Simulation summary

An O atom (bonded to 2 Ga and 1 Zn; 2.75 Å from the defect) at interstitial H (charge +1; as a hydroxyl; nearest metals Ga at 2.3 Å, Ga at 2.7 Å, Zn at 2.7 Å, In at 2.8 Å and Zn at 3.0 Å) in amorphous InGaZnO4 cooled from the melt at 270 K/ps was studied in DFT-r2SCAN (remark: not checked against measurements; a learned potential made the glass; without the cell's charged background, about 0.2 eV higher per unit of positive charge; with the core hole its sign may differ), where its O 1s BE shift (initial state only) vs. mean O BE of the defect-free film equals 0.09 eV and its defect-induced initial-state shift in the O 1s binding energy of the same atom equals 0.07 eV.

A full inhibitor layer of ethanol (bound by EtOH + OH* → C2H5O* + H2O) on a-SiO2 with a surface OH coverage of 4.1 per nm² (inhibitor coverage 3.4 nm⁻² (molecules), 1.45 nm² cell) was studied in r2SCAN+rVV10 (remark: one patch of a glass that a learned potential made; the slab has a lower form; this layer may not form), where its mean interatomic distance of the O-Si bonds to the surface equals 1.61 Å, its average total Bader charge of the largest chemisorbed fragment of a molecule equals -0.82 e and its difference in cell dipole moment, inhibited minus uninhibited surface (positive if its positive end points outward) equals 0.59 e Å.

Within HSE06-D3(BJ)//r2SCAN+rVV10, the reaction Hf(NEtMe)4 → HfC12H32N4(H)* (in which the surface's O-H bond parts, with what it took from the surface in brackets; Hf(NEtMe)4 = tetrakis(ethylmethylamido)hafnium) at a full inhibitor layer of acetylacetone (enol) (bound by Hacac + OH* → C5H7O2* + H2O; 3.3 per nm²) on a-HfO2 with a surface OH coverage of 6.7 per nm² (1.19 nm² surface unit cell) (remark: not checked against measurements; a product has no bond to the surface, and might desorb; one patch of a glass that a learned potential made) is found to have an energy of the adsorbed products relative to the separated reactants of 0.61 eV.

Within transition-state theory on ωB97M-V//r2SCAN+rVV10, the reaction O-H* + Ru(PhEt)(Et-chd) → O-Ru(PhEt)(Et-chd·H)* (Ru(PhEt)(Et-chd) = (1-ethyl-1,4-cyclohexadiene)(ethylbenzene)ruthenium) on amorphous Al2O3 with 7.2 OH per nm² (1.11 nm² cell, gas at 10 Pa) (remark: r2SCAN+rVV10 missed its lab check on sticking probabilities; a lower path may exist; crowded by its periodic images; one patch of a glass that a learned potential made; the slab has a lower form) is found to have an Arrhenius activation energy at 250 °C, relative to the adsorbed state of 1.53 eV, a lg(k/s⁻¹) for the reaction starting from the adsorbed state, 250 °C of -2.5, a log10(k_−1/s⁻¹) for the reverse step at 250 °C of 8.2 and a log10 of the site-normalised forward rate (s⁻¹) at 250 °C, reverse step neglected of -5.2.

Within DFT-PBEsol, an ordered alloy with As on 1 of 8 Si sites in Si (Fd-3m) (neutral Si7As cell of symmetry P-43m, in tension along [111], other stresses relaxed) is found to have a true tensile stress at 15% strain of 13.8 GPa, a true tensile stress at 17.5% strain of 14.5 GPa, a true tensile stress at 20% strain of 15.0 GPa, a true tensile stress at 22.5% strain of 15.0 GPa and a true tensile stress at 25% strain of 14.7 GPa.

(benzene)(1,3-cyclohexadiene)ruthenium adsorbed on a full inhibitor layer of (dimethylamino)trimethylsilane (bound by SiMe3(NMe2) → SiC5H14N* + ½ H2; 1.9 per nm²), less one molecule per cell, on bare Ru(0001) (1.57 nm² cell) was studied in rev-vdW-DF2//r2SCAN+rVV10 (remark: not checked against measurements), where its molecular ΔE_ads (negative for binding) equals -1.58 eV.

Within DFT-HSE06, the Al_Si-O_i complex in 4H-silicon carbide (P63mc) (4H polytype, charge 0, spin 1/2, on the quasi-cubic site of Si, about Cs symmetry, nucleus: Si with 4 C at 1.82 to 1.88 Å, 1.82 Å from the atom with the most spin, mean of 2 alike) (remark: the isotropic part lacks core polarization) is found to have an isotropic HFCC of ²⁹Si of 31.6 MHz and a ²⁹Si dipolar hyperfine coupling T (A∥ = a_iso + 2T) of 0.89 MHz.

Within DFT-PBEsol, wurtzite GaN co-doped with Ca (16.7% of cation sites) and Si (16.7% of cation sites) ((0001) epitaxial film, +2% biaxial strain, alloy modeled by one Ga32Ca8Si8N48 SQS) (remark: not checked against measurements) is found to have a c-axis longitudinal acoustic velocity with piezoelectric stiffening of 7.25 km/s.

gaseous Sc(dmae)3 (dmae: 2-dimethylaminoethoxo) was studied in PBE0-D3(BJ), where its molecular dipole equals 2.76 D, its HOMO energy level equals -6.31 eV, its calculated HOMO-LUMO energy gap equals 6.02 eV, its vibrational zero-point energy equals 1142.7 kJ/mol, its absolute entropy at 298 K (standard state) equals 651 J/(mol K) and its strongest IR band position (harmonic) equals 1171 1/cm.

Within scalar-relativistic Hartree-Fock, the nitrogen–cadmium neutral-atom pair in isolation (lowest potential curve found, separated-atom asymptote set to zero) (remark: not checked against measurements) is found to have an E_int at R = 1.6 Å of 5.284 eV, an E_int at R = 1.8 Å of 2.304 eV, an E_int at R = 2 Å of 1.168 eV and an E_int at R = 2.2 Å of 0.742 eV.

Within scalar-relativistic PBE0, the oxygen–lanthanum neutral-atom pair in isolation (lowest potential curve found, separated-atom asymptote set to zero) (remark: not checked against measurements; the basis may hold a barely bound electron too tightly) is found to have an E_int at R = 0.35 Å of 2288.2 eV.

Within DFT-r2SCAN, Si on Rh's site paired with one Rh vacancy in RhSi (P213) (remark: this method missed its lab check on diffusion in compounds) is found to have an effective formation energy at 300 °C and exact stoichiometry of 4.99 eV.